{"formula": "TiTaRe4", "sg": "F-43m", "xc": "r²SCAN+rVV10", "remark": "doubtful: it includes the strain energy of another functional's geometry", "formation energy per atom [eV per atom]": -0.16}
{"formula": "tetragonal ordered Zr0.5Ti0.5Al3", "sg": "P4/nmm, no. 129", "case": "(2,2) superlattice", "xc": "WC", "remark": "doubtful: it includes the strain energy of another functional's geometry", "formation energy per atom [eV per atom]": -0.45}
{"formula": "tetragonal TaNi3Ga2", "sg": "P4/mmm, no. 123", "xc": "PET-OMat-S (machine-learned potential)", "formation energy per atom [eV per atom]": -0.31}
{"formula": "Zr2CuAs2", "sg": "P63/mmc", "xc": "AM05", "remark": "doubtful: it includes the strain energy of another functional's geometry", "formation energy per atom [eV per atom]": -0.85}
{"formula": "tetragonal SrCu2O2", "sg": "I4_1/amd, no. 141", "xc": "DFT-r2SCAN", "formation energy per atom [eV per atom]": -1.55}
{"formula": "TaRhCoCd", "sg": "I-4m2", "xc": "WC", "formation energy per atom [eV per atom]": -0.14}
{"formula": "1T-TaS2", "xc": "RPA@r²SCAN", "formation energy per atom [eV per atom]": -1.21, "expt.": "TaS2 (phase not stated): formation enthalpy -354 kJ/mol (298.15 K)"}
{"formula": "tetragonal ordered ReAl0.5Ga0.5Si", "sg": "P4mm, no. 99", "case": "(1,1) superlattice", "xc": "r²SCAN-L", "formation energy per atom [eV per atom]": -0.35}
{"formula": "cubic MgZnC", "sg": "F-43m, no. 216", "case": "(1,1) superlattice", "xc": "DFT-PBEsol", "formation energy per atom [eV per atom]": 0.35}
{"formula": "tetragonal TaPdPtNi", "sg": "P4/mmm, no. 123", "case": "(2,2) superlattice", "xc": "SevenNet-0 (machine-learned potential)", "formation energy per atom [eV per atom]": -0.53}
{"formula": "monoclinic HfLi2AgAuHg", "sg": "Pm, no. 6", "case": "(1,1) superlattice", "xc": "DFT-PBEsol", "formation energy per atom [eV per atom]": -0.20}
{"formula": "tetragonal Ta2S", "sg": "P4/nmm, no. 129", "xc": "GAM", "remark": "doubtful: it includes the strain energy of another functional's geometry", "formation energy per atom [eV per atom]": -0.31}
{"formula": "Cu3Ir", "sg": "P63/mmc", "xc": "rev-vdW-DF2", "remark": "doubtful: it includes the strain energy of another functional's geometry", "formation energy per atom [eV per atom]": 0.16}
{"formula": "D022 NbAl3", "sg": "I4/mmm", "xc": "DFT-PBEsol", "formation energy per atom [eV per atom]": -0.43}
{"formula": "tetragonal TiCrMn", "sg": "I4mm, no. 107", "xc": "SCAN", "remark": "doubtful: the reference from which the result counts may be unsound", "formation energy per atom [eV per atom]": -0.05}
{"formula": "hexagonal MnMoIr6", "sg": "P-6m2, no. 187", "case": "(1,1) superlattice", "xc": "DFT-r2SCAN", "formation energy per atom [eV per atom]": -0.29}
{"formula": "Fe2Pt3Ni", "sg": "P4/mmm", "xc": "DFT-PBEsol", "formation energy per atom [eV per atom]": -0.17}
{"formula": "Cu2As2SeS", "sg": "Pmc21", "case": "1 + 1 superlattice", "xc": "LAK", "remark": "doubtful: it includes the strain energy of another functional's geometry", "formation energy per atom [eV per atom]": -0.24}
{"formula": "hexagonal MoRuSi", "sg": "P-6m2, no. 187", "xc": "DFT-r2SCAN", "formation energy per atom [eV per atom]": -0.34}
{"formula": "cubic Pd2AuSn", "sg": "Fm-3m, no. 225", "xc": "RPA@r²SCAN", "formation energy per atom [eV per atom]": -0.44}
{"formula": "NaLiTa2O6", "sg": "R3", "case": "1 + 1 superlattice", "xc": "DFT (LDA)", "remark": "doubtful: it includes the strain energy of another functional's geometry", "formation energy per atom [eV per atom]": -3.02}
{"formula": "Y2Co4SiGe", "sg": "C2/m", "case": "2 + 2 superlattice", "xc": "DFT-r2SCAN", "remark": "doubtful", "formation energy per atom [eV per atom]": -0.47}
{"formula": "ScGaGeTe", "sg": "P2/m", "case": "1 + 1 superlattice", "xc": "GAM", "remark": "doubtful: it includes the strain energy of another functional's geometry", "formation energy per atom [eV per atom]": -0.05}
{"formula": "orthorhombic BaAg2ZnGe", "sg": "Imm2, no. 44", "xc": "DFT-PBEsol", "formation energy per atom [eV per atom]": -0.24}